Computed values

We ran r2SCAN on Na2Mg2Al(PO4)3 (space group Ibca) and found that its volumetric mass density is 3.43 g/cm^3 and its E_coh per atom is 5.39 eV atom⁻¹.